Computed values

RPBE//r2SCAN+rVV10 run on (100) face of β-ZrF4, reaction Zr* + TMEDA(g) → Zr(TMEDA)* (TMEDA = tetramethylethylenediamine) at a top Zr atom (originally bonded to 6 F), 1.54 nm² surface cell (remark: not checked against measurements) finished: ligand-uptake reaction energy = 0.39 eV
HSE06-D3(BJ)//r2SCAN+rVV10 run on (100) surface of HfF4 with one extra HfF4 unit, reaction Hf* + pyridine(g) → Hf(py)* (py = pyridine) at the added Hf atom (originally bonded to 6 F), 1.52 nm² surface cell (remark: not checked against measurements) finished: ligand-uptake reaction energy = -1.70 eV
rev-vdW-DF2//r2SCAN+rVV10 run on α-AlF3(01-12) with one added AlF3 unit, reaction Al* + F* + CH3SH(g) → Al(SCH3)* + HF(g) at the added Al atom (originally bonded to 5 F), 1.92 nm² cell (remark: not checked against measurements) finished: ligand-uptake reaction energy = 0.54 eV
ωB97M-V//r2SCAN+rVV10 run on LaF3(0001) facet, reaction La(CH3)2* + F* + CH4(g) → La(CH3)3* + HF(g) at a top La atom (originally bonded to 9 F), 1.33 nm² surface cell (remark: not checked against measurements) finished: ligand-uptake reaction energy = 3.43 eV
rev-vdW-DF2//r2SCAN+rVV10 run on am-Al2O3 with 7.2 F per nm² of surface, reaction Al* + F* + SiI4(g) → AlI* + SiFI3(g) at a top Al atom (originally bonded to 2 O and 2 F), 1.11 nm² surface cell (remark: not checked against measurements; one patch of a glass that a learned potential made; the surface is metastable, as it has a lower form) finished: ligand-uptake reaction energy = -0.12 eV
rev-vdW-DF2//r2SCAN+rVV10 run on clean (010)-oriented β-Ga2O3 slab, reaction GaCl3(py)* + pyridine(g) → GaCl3(py)2* (py = pyridine) at a top Ga atom (originally bonded to 3 O), 1.37 nm² surface cell (remark: not checked against measurements; a state may be metastable; crowded by its periodic images; the surface is metastable, as it has a lower form) finished: ligand-uptake reaction energy = -0.45 eV
r2SCAN+rVV10 run on surface-chlorinated monoclinic HfO2(-111) (Cl coverage: 9.2 atoms/nm²), reaction Hf* + Cl* + CH3SH(g) → Hf(SCH3)* + HCl(g) at a top Hf atom (originally bonded to 4 O and 3 Cl), 1.31 nm² surface cell (remark: not checked against measurements; includes the strain of a crowded layer; may include a rearrangement of the surface) finished: ligand-uptake reaction energy = 0.11 eV
rev-vdW-DF2//r2SCAN+rVV10 run on NiCl2(10-14) facet, reaction Ni(CH3CN)* + CH3CN(g) → Ni(CH3CN)2* at a top Ni atom (originally bonded to 5 Cl), 1.44 nm² surface cell (remark: not checked against measurements; its electronic state is in doubt) finished: ligand-uptake reaction energy = 0.16 eV
ωB97M-V//r2SCAN+rVV10 run on (100) face of β-ZrF4, reaction Zr(OCH3)2* + F* + CH3OH(g) → Zr(OCH3)3* + HF(g) at a top Zr atom (originally bonded to 6 F), 1.54 nm² surface cell (remark: not checked against measurements; a state may be metastable) finished: ligand-uptake reaction energy = 0.44 eV
HSE06-D3(BJ)//r2SCAN+rVV10 run on fluorinated monoclinic ZrO2(-111), with 18.0 F per nm², reaction Zr(C2H5)* + F* + C2H6(g) → Zr(C2H5)2* + HF(g) at a top Zr atom (originally bonded to already come out onto the surface, 6.4 Å from its site, and has 6 F), in a rebuilt form of the surface, 1.33 nm² cell (remark: not checked against measurements; includes a rearrangement of the surface; the surface has many rebuilt forms, and lower ones may exist; the surface is metastable, as it has a lower form) finished: ligand-uptake reaction energy = 2.36 eV
r2SCAN+rVV10 run on fluorinated anatase TiO2(101) carrying 10.3 F/nm², reaction Ti(acac)3* + F* + Sn(acac)2(g) → Ti(acac)4* + SnF(acac)(g) at a top Ti atom (originally bonded to 4 O and 2 F), 1.16 nm² surface cell (remark: not checked against measurements; a state may be metastable; crowded by its periodic images) finished: ligand-uptake reaction energy = 0.58 eV
RPBE//r2SCAN+rVV10 run on fluorinated monoclinic ZrO2(-111), with 18.0 F per nm², reaction Zr* + F* + Zn(C2H5)2(g) → Zr(C2H5)* + ZnF(C2H5)(g) at a top Zr atom (originally bonded to already come out onto the surface, 6.4 Å from its site, and has 6 F), in a rebuilt form of the surface, 1.33 nm² cell (remark: not checked against measurements; includes a rearrangement of the surface; the surface has many rebuilt forms, and lower ones may exist; the surface is metastable, as it has a lower form) finished: ligand-uptake reaction energy = 3.19 eV
r2SCAN+rVV10 run on InF3(01-12) facet, reaction In(NMe2)* + F* + HNMe2(g) → In(NMe2)2* + HF(g) at a top In atom (originally bonded to 6 F), 1.17 nm² surface cell (remark: not checked against measurements) finished: ligand-uptake reaction energy = 0.83 eV